Crystal & System & Theory & Remark & Result \\
\hline
interfacial Ge dangling bond (Si₂Ge back-bonds) at SiO$_{2}$ on unstrained Si$_{0.25}$Ge$_{0.75}$(001) & 0.9 Å into the Si0.25Ge0.75 from interface 1, total charge 0, reaction: Ge• + HF → Ge-F + H & r²SCAN+rVV10 & one path at one site in one model; the released atom ends up bonded, not free; an end point may not be fully relaxed; not checked against measurements & energy of the initial state relative to the neutral dangling bond alone and HF in the gas -0.37 eV; energy of the transition state relative to the neutral dangling bond alone and HF in the gas 0.80 eV \\
SiO$_{2}$ on Si$_{0.5}$Ge$_{0.5}$(001) with the in-plane lattice parameter of the Si$_{0.5}$Ge$_{0.5}$ fixed to that of Si & Si dangling bond (backed by two Si and one Ge, a model of the Pb1 centre) near the interface, 1.0 Å into the Si0.5Ge0.5 from interface 1, total charge 0, reaction: Si• + HF → Si-F + H & HISS & one path at one site in one model; the released atom ends up bonded, not free; not checked against measurements & energy of the initial state relative to the neutral dangling bond alone and HF in the gas -0.14 eV; energy of the final state relative to the neutral dangling bond alone and HF in the gas 0.17 eV \\